First-principles data

At the HISS level, ZrRuPdGa in F4̄3m, No. 216 shows a min. optical phonon freq. at Γ (imag. as negative) of 146.6 cm-1.
According to HSE06, ordered Mg₀.₅Hg₀.₅O in R3̄m, No. 166 (+2.4% uniaxial strain along [0001]) has a theoretical minimum direct band gap of 3.530 eV.
At the PBEsol level, W2MoSi in P42/mmc (on the lattice of V2MoSi) shows an electronic density of states near the Fermi level (within about 0.2 eV) of 0.400 states/eV per atom.
According to MACE-MPA-0 (machine-learned potential), BGaAlP3 in P3m1 has a formation energy from the elements of -0.21 eV atom⁻¹.
At the LDA level, scandium tantalate in I4̄m2, No. 119 (-1.5% uniaxial strain along [001]) shows a min. optical phonon freq. at Γ (imag. as negative) of 110.6 cm-1.
At the r2SCAN level, MgScZn in P6̄2m, No. 189 shows a single-crystal elastic constant C33 of 76.51 GPa, a single-crystal elastic constant C44 of 70.61 GPa, an isotropic Poisson ratio (VRH) of 0.245, an aggregate compressional wave velocity V_P of 5.609 km/s, a polycrystalline transverse sound velocity of 3.260 km/s and a Debye temperature from elastic constants of 398.5 K.
At the r2SCAN level, CaLa₂TiO₆ in R3, No. 146 (remark: doubtful) shows a static relative permittivity of 95.7.
At the HSE06 level, ScRhZn2Cd2 in Imm2 shows an average distance between Cd and its 6 nearest neighbours of 2.649 angstrom.
At the GAM level, CsBe₄P₃ in P4/mmm, No. 123 (-1% uniaxial strain along [100]) (remark: doubtful) shows a static relative permittivity of 14.4.
According to HSE06, LaPd₄Zn in Cmmm, No. 65 has a compression modulus of 121 GPa.
At the SevenNet-0 (machine-learned potential) level, Sc2RuCo in P4/mmm shows a min. optical phonon freq. at Γ (imag. as negative) of 76.77 cm-1.
At the PBEsol level, dolomite (CaMgC₂O₆) (+1% uniaxial strain along [0001]) shows a min. optical phonon freq. at Γ (imag. as negative) of 148.5 cm-1, an average κ_L at 300 K of 6.788 W/m-K, a κ_ph(300 K) perpendicular to the c axis of 7.204 W/m-K, a c-axis κ_lat at 300 K of 5.956 W/m-K and a mean κ_lat of the monoisotopic crystal at T = 300 K of 6.829 W/m-K. Measurements on unstrained CaMgC2O6 (dolomite, R-3) find a thermal conductivity of 5.5 W/(m K) (polycrystal, 298 K, average over crystal orientations), a thermal conductivity of 4.7 W/(m K) (single crystal, in the basal plane, 298 K) and a thermal conductivity of 4.3 W/(m K) (single crystal, along c, 298 K).
At the SCAN+rVV10 level, AgCuCdSiSe4 in I-4 shows a formation energy from the elements of -0.39 eV atom⁻¹.
At the PET-OMAD-S (machine-learned potential) level, Ga₂SSe₂ in Imm2, No. 44 shows a Voigt–Reuss–Hill shear modulus of 20.02 GPa, an aggregate Young's modulus Y (VRH) of 49.18 GPa, an isotropic Poisson ratio (VRH) of 0.228, an aggregate compressional wave velocity V_P of 3.493 km/s, a polycrystalline transverse sound velocity of 2.073 km/s and a Debye temperature from elastic constants of 238.7 K.
According to LDA, Sn2Bi2STe4 in P-3m1 has a theoretical minimum direct band gap of 0.261 eV.
At the rVV10 level, Sn₂PtS₂Se₄ in P3m1, No. 156 shows a formation energy from the elements of -0.35 eV atom⁻¹.